First-principles data

compound & system & functional & remark & result \\
\hline
reaction Ru(PhEt)* + O* → Ru* + cyclo[C(CH2CH3)CH(O)CHCHCHCH]* on Ru(10-11) & PhEt: ethylbenzene & harmonic transition-state theory on rev-vdW-DF2 & this method missed its lab check on barriers; the saddle is only one stage's, and another may be higher; DFT didn't follow the whole path & log10 k$_{fwd}$ (s⁻¹ per site, unit coverages) at 200 °C -12.6; log10 k$_{fwd}$ (s⁻¹ per site, unit coverages) at 300 °C -8.3; log10 k$_{fwd}$ (s⁻¹ per site, unit coverages) at 400 °C -5.2; log10(k$_{rev}$/s⁻¹) at 300 °C, per site at unit coverages -0.6 \\
reaction Rh(EtCp)(chd)* → Rh(cyclo[C(CHCH3)CHCHCHCH])(chd)* + H* on Rh(111) precovered with 7.6 CO per nm² & 1.57 nm² cell, chd: 1,3-cyclohexadiene & harmonic transition-state theory on RPBE//rev-vdW-DF2 & may be too fast, as any rise to the separated fragments isn't counted; the reactant is unbound in this method, so this means little & log10(k$_f$/s⁻¹) at 200 °C 6.7; log10(k$_f$/s⁻¹) at 300 °C 7.7; log10(k$_f$/s⁻¹) at 400 °C 8.5 \\
the reaction Ir(C2H4)2(Cp)* → Ir(C2H4)2* + (Cp)* on Ir(111) precovered with 5.0 O per nm² & 1.61 nm² cell & harmonic transition-state theory on RPBE//rev-vdW-DF2 & the saddle is mainly another motion than the bond's breaking; may be too fast, as any rise to the separated fragments isn't counted; the reactant is unbound in this method, so this means little & log10(k$_f$/s⁻¹) at 200 °C -5.9; log10(k$_f$/s⁻¹) at 300 °C -2.8; log10(k$_f$/s⁻¹) at 400 °C -0.7 \\